Compound, Symmetry, System, Theory, Density of states N(E) averaged over approximately EF ± 0.2 eV [states/eV per atom], E_strain [meV/atom], Shear stress τ [GPa]
monoclinic Co2PtNiSi4, "Pm, monoclinic", sheared by +6.75% between the [100] and [010] axes, GGA-PBE, 0.282, 21.59, 7.888